1. Ge2Si3 (Cm): DFT (PBEsol) hole effective mass mh* harmonically averaged over directions 0.163 m_0
2. Ge1 S1 Se7 Zr3, free-standing 2D crystal: DFT (PBE) computed electronic band gap 0.00 eV
3. tetragonal Na3PaF8 (sodium octafluoroprotactinate) (I4/mmm, #139), under uniaxial strain of -1.2% in the [001] direction: r2SCAN meta-GGA total (electronic + ionic) dielectric constant 6.0
4. zinc-blende CdTe (F-43m), -2.4% uniaxial strain along [111]: r2SCAN meta-GGA strain-induced change in total energy 3.444 meV per atom, uniaxial stress σ (positive in tension) -1.209 GPa
5. orthorhombic Ni6 Pd1 Pt1 (Pmm2, #25): EAM (force field) (remark: without LO-TO splitting) highest optical phonon frequency at Γ 285 cm⁻¹
6. Si3C2Ge (Imm2), -3% biaxial strain in the (001) plane, other dimensions held: r2SCAN meta-GGA average distance from each atom to its closest neighbor 1.952 Å, min. Si–1NN distance 1.885 Å, d_max from Si to its first coordination shell 1.898 Å
7. 2H-plumbous iodide: rev-vdW-DF2 cell length a 4.572 Å, c-axis lattice parameter 7.025 Å, calculated density 6.021 g/cc, average distance from each atom to its closest neighbor 3.250 Å; vs expt.: a = 4.55 Å (CdI2 type (C6)), density 6.16 g/cm³ (hexagonal (brucite type))
8. SnGe3Se4 (Pm), -0.75% uniaxial strain along [010]: rev-vdW-DF2 d_max from Ge to its first coordination shell 2.621 Å, ⟨ε⊥⟩ 0.303 %
9. ordered Sb2S1.5Te1.5, free-standing 2D crystal, +0.5% in-plane biaxial strain: DFT (PBE) (remark: doubtful) hole effective mass mh* harmonically averaged over directions 0.428 m_0
10. trigonal ordered Hf1.5Zr0.5NbN3 (P3m1, #156), -1.2% equibiaxial strain in (0001): DFT (PBE) (remark: doubtful) strain-induced change in total energy 3.807 meV per atom
11. tetragonal ordered Hf0.75Zr0.25O2 (P-4m2, #115): GW (G0W0 from PBE) computed electronic band gap 6.01 eV
12. cubic ordered In0.5Al0.5Sb (F-43m, #216): HSE06@PBE computed electronic band gap 1.16 eV
13. BiSbTe3 (C2): DFT (PBE) hole effective mass mh* harmonically averaged over directions 0.522 m_0; vs expt.: BiSbTe3 (R-3m): hole mass 0.14 m_e (single crystal, cyclotron mass, p-type metallic sample, Shubnikov-de Haas oscillations)
14. cubic Ag2 Bi1 Li1 (Fm-3m, #225): MS2 computed electronic band gap 0.00 eV
15. orthorhombic ordered PdGe0.5Si0.5 (Pmn21, #31): DFT (PBE) average volume per atom 15.8 A^3/atom
16. trigonal Cd2 Cl6 Zn1 (P-3m1, #164), under uniaxial strain of +4.5% in the [11-20] direction: DFT (PBE) effective mass of electrons 0.72 m_0
17. L21 Co2VSi: DFT (PBE) density of electronic states g(E) within roughly 0.2 eV on either side of the Fermi level 0.879 states/eV per atom, ⟨vF⟩ 1.977 10⁵ m/s, spin polarization near EF 56.84 %, maximum atom-resolved spin moment 1.058 μB
18. rhombohedral ordered K0.5Li0.5NbO3 (R3, #146): DFT (PBE) computed electronic band gap 2.67 eV
19. rhombohedral In3 O6 Y1 (R3, #146), at the lattice parameters of BiIn3O6: DFT (PBEsol) effective mass of electrons 0.24 m_0
20. tetragonal Al1 La2 O6 Ru1 (P4/mmm, #123), P = 7.5 GPa: DFT (PBEsol) (remark: doubtful) total magnetic moment per atom 0.00 μB per atom
21. tetragonal ordered Hg0.5Zn0.5Te (P-4m2, #115), under uniaxial strain of -3% in the [001] direction: DFT (PBE) average volume per atom 32.5 A^3/atom
22. tetragonal Ag2 Cu4 Ni1 Pt1 (P4/mmm, #123), +2.4% equibiaxial strain in (001): DFT (PBEsol) computed electronic band gap 0.00 eV
23. hexagonal ordered Ta0.5Nb0.5C (P-6m2, #187), under uniaxial strain of +1% in the [11-20] direction: PET-OMat-S (machine-learned potential) average volume per atom 13.3 A^3/atom
24. Ta3W3N4 (P4mm): DFT-LDA (remark: doubtful: it includes the strain energy of another functional's geometry) ΔEf -0.96 eV atom⁻¹
25. Fe2CoNi (P4/mmm), -2.25% biaxial strain in the (001) plane, other dimensions held: DFT (PBE) (remark: doubtful) strain-induced change in total energy 15.35 meV per atom
26. Na2NiO2 (Immm), +3% uniaxial strain along [100], other dimensions held: DFT-LDA computed smallest valence-to-conduction band gap at the same k-point 0.812 eV
27. cubic ordered Mg0.5Zn0.5Al2O4 (F-43m, #216): DFT (PBEsol) average volume per atom 9.5 A^3/atom
28. Co2NiSi6 (P-3m1): vdW-DF-cx average volume per atom 12.9 A^3/atom
29. corundum-type diindium trioxide (R-3c, #167), +1% equibiaxial strain in (11-20): HSE06@PBE computed smallest valence-to-conduction band gap at the same k-point 2.559 eV; vs expt.: unstrained In2O3 (cubic, Ia-3): band gap 2.8 eV
30. tetragonal Ba2 Hf1 O6 Re1 (P4/mmm, #123): SevenNet-l3i5 (machine-learned potential) bulk modulus K 172 GPa
31. monoclinic Cd2 Hg1 Mg2 Te6 Zn1 (C2, #5): DFT-LDA hole effective mass mh* harmonically averaged over directions 0.194 m_0
32. monoclinic Be7 Hg1 Te8 (Pm, #6): r2SCAN+D4 (remark: doubtful: it includes the strain energy of another functional's geometry) ΔEf -0.40 eV atom⁻¹